{"compound": "cubic MgZrNi₄", "space_group": "F-43m, #216", "method": "HSE06", "calculated bandgap energy [eV]": 0.00}
{"compound": "tetragonal EuLiTeH", "space_group": "P4/nmm, #129", "method": "r²SCAN", "remark": "doubtful: the gap is so narrow that the bands may be inverted", "CBM effective mass [m₀]": 0.48}
{"compound": "monoclinic B₄SbAsP₂", "space_group": "Pm, #6", "system": "1/1 SL", "method": "HSE06", "calculated bandgap energy [eV]": 0.92}
{"compound": "SrMg2CuIn", "space_group": "I4mm", "method": "MACE-MPA-0 (machine-learned potential)", "average volume per atom [Å³/atom]": 25.6}